Simulation summary

bare Mo(110), surface Mo atom (bonded to 10 Mo, and to I of the adsorbate; level with the adsorbate-free surface's top heavy atom; one of 6 alike) beside intact adsorbed TiI4, coverage 0.89 per nm² / r²SCAN on r²SCAN+rVV10 geometries (remark: partly dissociated, with a bond stretched by over 18%; at best metastable, as a reacted form is lower) / Bader charge of Mo (ground state): 0.04 e / Bader charge of Mo (with the core hole, counting its charge): -0.39 e / range of the initial-state Mo 3d5/2 shifts over the like atoms (highest less lowest): 0.08 eV